Calculated properties

Compound, Space group, Functional, Calculated E_gap [eV], experiment
MnCo5O12, "C2/m, #12", hybrid DFT (HSE06), 2.16, -
LiN3·H2O, "P6_3/mcm, #193", hybrid DFT (HSE06), 5.01, -
Mg7Ag, Fm-3m, DFT (r2SCAN), 0.00, -
zirconium triselenide, "Cmcm, #63", GW (G0W0 from r²SCAN), 1.23, "ZrSe3 (ZrSe3 type, P21/m): optical gap = 1.2 eV (optical absorption)"
CsYN4H8, "C2/c, #15", hybrid DFT (HSE06), 3.94, -
Rh3Co3V2, "Pmmm, #47", DFT (r2SCAN), 0.00, -
Zr2S3, C2/m, hybrid DFT (HSE06), 0.00, -
ZrPa2CoS5, "Cmc2_1, #36", hybrid DFT (HSE06), 0.00, -
CuSrCsBr4, "P2_1/m, #11", hybrid DFT (HSE06), 4.06, -
PdLa3C, "C2/m, #12", DFT (r2SCAN), 0.00, -
NbLiO2F2, "P2_1/c, #14", hybrid DFT (HSE06), 5.09, -
PtMo2Ti3, "Cmmm, #65", DFT (r2SCAN), 0.00, -